First-principles data

[WC] YGaSe2 (R-3m): enthalpy of formation = -1.35 eV/atom